compound & symmetry & system & theory & remark & result \\
\hline
TlCoCl3 & P63/mmc & neutral Co vacancy, 30-atom cell & r²SCAN & doubtful: the run may have ended in a false, metastable or unconverged electronic or spin state & calculated largest gap near E$_{F}$ 0.645 eV; calculated gap between the highest occupied and lowest unoccupied levels 0.000 eV \\
tetragonal CaCoF$_{4}$ & No. 88 & (001)-oriented surface, 5.5 Å film & LDA & - & max. atomic spin moment m$_{s}$ 2.720 μ_B \\
Y2HfIr3 & P4/mmm & Pt substituting for Ir (12-fold site), 1 in 27 & r²SCAN & doubtful & density of states within about 0.4 eV of the Fermi energy 0.407 states/eV per atom \\
CoCuAl2 & Fm-3m & neutral Al-on-Cu antisite, 32-atom cell & PBEsol & - & density of states within about 0.4 eV of the Fermi energy 0.488 states/eV per atom \\
cubic AuSbSr$_{2}$ & No. 225 & (110)-oriented surface, 11.0 Å film & HSE06 & - & calculated E$_{g}$ (direct) 0.916 eV \\
tetragonal CoP$_{2}$U & No. 129 & (100)-oriented surface, 3.6 Å film & PBEsol & - & average distance from each atom to its closest neighbor 2.314 Å; extent of the slab's atomic coordinates along the surface normal 2.938 Å; closest atom–atom distance 2.156 Å \\
tetragonal In$_{3}$MgPd$_{4}$ & No. 139 & Al on the Mg site, 1 in 4 & PBEsol & - & density of states within about 0.4 eV of the Fermi energy 0.337 states/eV per atom \\
rhombohedral Fe$_{2}$O$_{3}$ (iron(III) oxide) & No. 167 & Ti on the Fe site, 1 in 16 & r²SCAN & - & lattice parameter a 4.976 Å; lattice parameter c 13.62 Å; mean dopant–neighbour distance over the 6 closest atoms 1.981 Å; volume change per atom 12.60 % \\